A neutral Yb vacancy in YbCoIn5 [P4/mmm] (28-atom cell) was studied in r²SCAN, where its mean outward displacement of first-shell atoms from the defect site equals -0.084 Å and its largest displacement of a host atom equals 0.132 Å. Al substituting for Co in Co1 Mn1 Ni1 Pd1 [P42/mmc, No. 131] (1 in every 8 substituted) was studied in r²SCAN, where its substitutional energy equals -1.7 eV. A (001) film of CaMgS2 (about 8 Å thick (on the ordered crystal's own axes), with Mn for the outermost Mg) was studied in HSE, where its largest atomic spin magnetic moment equals 4.492 Bohr magnetons. A neutral Li-on-Nb antisite in Li5NbO5 [C2/c] (44-atom cell, from the pure elements) was studied in HSE, where its E_f equals 12.8 eV. Ge1 O8 Zr3 [I-42m, No. 121] was studied in r²SCANh, where its calculated largest gap near EF equals 5.517 eV and its calculated E_LUMO − E_HOMO equals 5.517 eV. Ag1 La1 Y1 Zn1 [P4mm, No. 99] was studied in PET-MAD-S 1.6 (machine-learned potential), where its GH equals 20.95 GPa, its Hill-averaged Young's modulus equals 55.65 GPa, its elastic stiffness constant C11 equals 70.65 GPa, its elastic stiffness constant C12 equals 44.19 GPa, its elastic stiffness constant C13 equals 44.19 GPa and its elastic stiffness constant C33 equals 81.04 GPa. ordered HfTe0.5Se0.5 [Pc, No. 7] was studied in RPA@r²SCAN, where its enthalpy of formation equals -0.9 eV atom⁻¹. Vanadium substituting for Ag in delafossite AgAlO2 [R-3m, No. 166] (1 in every 7 substituted) was studied in AM05 (remark: doubtful: the moment doesn't fit the electron count, so bands are partly filled on this k-mesh), where its net magnetic moment of the simulation cell (spin only) equals 3.85 Bohr magnetons and its largest atomic spin magnetic moment equals 2.477 Bohr magnetons. The (010) face of KCO2H [Cmcm, No. 63] (thickness t = 10.2 Å) was studied in HLE17, where its CBM depth below vacuum equals 3.2 eV. Ge substituting for Si (13-fold site) in Zr5Si4 [P63/mcm] (1 in 16) was studied in MACE-MPA-0 (machine-learned potential), where its substitutional energy equals -0.1 eV. Within r²SCAN, the (0001) face of In2 Ti3 [R-3m, No. 166] (thickness t = 4.9 Å) is found to have a net magnetic moment μ of 0.6 μB/atom. Within r²SCAN+D3(BJ), a sheet of PtPdTe3Se [P3m1] (3 layers) is found to have a mean NN distance of 2.654 Å, a vertical height h between the lowest and highest atoms of 28.23 Å and an average interlayer distance d of 10.16 Å.